Computed values

ZrO₂:Gd (Pca2₁, 6.25% cation-site substitution, 1.56% of O sites vacant for charge balance), in-plane cell vectors of the polar phase's (001) plane scaled by 0% biaxial strain, own orientation of lowest energy, one special quasi-random Zr₃₀Gd₂O₆₃ cell by r²SCAN+rVV10 -> average effective coordination number of Gd 6.9, mean bond length around Gd 2.325 Å, average effective coordination number of Zr 6.6, mean bond length around Zr 2.143 Å, average effective coordination number of O 3.4, mean bond length around O 2.148 Å
charge-compensated Gd-doped tetragonal Hf₀.₅Zr₀.₅O₂ (P42/nmc) with Gd on 6.25% of cation sites and vacancies on 1.56% of O sites, in-plane cell vectors of the polar phase's (111) plane scaled by +3% biaxial strain, own orientation of lowest energy, one special quasi-random Hf₁₅Zr₁₅Gd₂O₆₃ cell by r²SCAN+rVV10 (remark: the tetragonal cell is distorted, and is tetragonal only on average) -> average effective coordination number of Gd 7.7, mean bond length around Gd 2.365 Å, average effective coordination number of Hf 6.3, mean bond length around Hf 2.126 Å, average effective coordination number of Zr 6.5, mean bond length around Zr 2.157 Å